{"compound": "Y4Ga2O9", "space_group": "P21/c", "system": "compare: mixture", "method": "PBEsol", "volume in PBEsol [Å³ per atom]": 13.84, "formation energy in PBEsol [eV per atom]": -3.077}
{"compound": "Gd2GaSbO7", "space_group": "Imma", "system": "compare: mixture", "method": "PBEsol", "volume in PBEsol [Å³ per atom]": 12.25, "formation energy in PBEsol [eV per atom]": -2.598, "largest moment on an atom in PBEsol [μB]": 6.77}
{"compound": "MgZn3Te4", "space_group": "I-42m", "system": "compare: mixture", "method": "PBEsol", "volume in PBEsol [Å³ per atom]": 29.21, "formation energy in PBEsol [eV per atom]": -0.496}
{"compound": "Mo6NdTe8", "space_group": "No. 148", "system": "compare: mixture", "method": "PBEsol", "remark": "4f levels left out", "volume in PBEsol [Å³ per atom]": 23.97, "formation energy in PBEsol [eV per atom]": -0.398}
{"compound": "Zr2AlC MAX phase", "space_group": "P63/mmc", "system": "compare: mixture", "method": "PBEsol", "volume in PBEsol [Å³ per atom]": 16.99, "formation energy in PBEsol [eV per atom]": -0.707}